Computed values

According to HSE12, filled skutterudite LaRu4As12 has a mean density of states in a window of roughly ±0.4 eV centred on E_F of 0.230 states/eV per atom.
According to v2-sregTM, RhCo in P3m1, No. 156 has a mean density of states in a window of roughly ±0.4 eV centred on E_F of 1.207 states/eV per atom, a degree of spin polarisation around E_F of -22.69 % and a highest spin moment of any atom of 1.989 Bohr magnetons.
At the HSE06 hybrid DFT level, V_La^{×} in La2Cu3PtGe4 in P-4m2, No. 115 (30-atom cell) shows a mean density of states in a window of roughly ±0.4 eV centred on E_F of 0.384 states/eV per atom.
According to HISS, Ni2Sn2Sb in P-1, No. 2 has a mean density of states in a window of roughly ±0.4 eV centred on E_F of 0.303 states/eV per atom.
At the DFT (PBEsol) level, V_Ag^{×} (next to 6 Ag and 6 Al) in Ag3Al5 in P2/m, No. 10 (32-atom cell) shows a mean density of states in a window of roughly ±0.4 eV centred on E_F of 0.307 states/eV per atom.
According to DFT (PBEsol), LaRuPbSi in P21/m, No. 11 has a mean density of states in a window of roughly ±0.4 eV centred on E_F of 0.465 states/eV per atom.
At the DFT (PBEsol) level, TaWCr2 in P4/mmm, No. 123 shows a mean density of states in a window of roughly ±0.4 eV centred on E_F of 0.609 states/eV per atom.
At the DFT (PBEsol) level, Lu_Sc (site 1 of 3) in Sc5RuAu4 in P4/mmm, No. 123 (20% Lu) shows a mean density of states in a window of roughly ±0.4 eV centred on E_F of 0.662 states/eV per atom.
At the MGGAC level, Pt3In4 in R-3m, No. 166 shows a mean density of states in a window of roughly ±0.4 eV centred on E_F of 0.404 states/eV per atom.
At the HSE06 hybrid DFT level, Sc substituting for Ta in Ta2MoPd in P4/mmm (1 in 16) shows a mean density of states in a window of roughly ±0.4 eV centred on E_F of 0.617 states/eV per atom.
According to HSE06 hybrid DFT, a neutral N vacancy (site 4 of 4) in Ti4Nb3N7 in C2/m (42-atom cell) has a mean density of states in a window of roughly ±0.4 eV centred on E_F of 0.287 states/eV per atom.
At the SG4 level, Bi substituting for Te (site 1 of 2) in ScInTe2 in R3m (1 in 14) shows a mean density of states in a window of roughly ±0.4 eV centred on E_F of 0.172 states/eV per atom.